DFT results

| Compound | Case | Functional | Remark | Maximum cross-section σ_max of the 1st of 3 O K-edge absorption peaks [Mb] | X-ray absorption cross-section σ at the 2nd of 3 O K-edge peaks [Mb] | O K-edge XAS peak height (absolute cross section, 3rd of 3 peaks) [Mb] |
|---|---|---|---|---|---|---|
| a-InGaZnO4 obtained at a quenching rate of 270 K ps⁻¹ | O atom (of a hydroxyl; neighbours In at 2.15 Å (which has 5 O), In at 2.18 Å (6 O), In at 2.43 Å (7 O); H at 0.978 Å; 0.98 Å from the defect) at interstitial H (charge +1; as a hydroxyl; nearest metals In at 2.6 Å, In at 2.7 Å, In at 2.8 Å, Ga at 2.8 Å and Zn at 2.9 Å), 1 eV broadening, energy scale calibrated to ZnO's measured peak | r2SCAN with half a core hole | not checked against measurements; a learned potential made the glass; includes a lasting rearrangement of the glass | 0.71 | 1.07 | 1.27 |